When ordered HgS$_{0.5}$Te$_{0.5}$(11$\bar{2}$0) surface [R3m, No. 160] (film 8.7 angstroms in thickness) is calculated with DFT-LDA, the ionization potential is 5.3 eV.
We ran DFT (PBEsol) on titanium nitride (TiN) and found that its density of states within about 0.4 eV of the Fermi level is 0.419 states/eV per atom.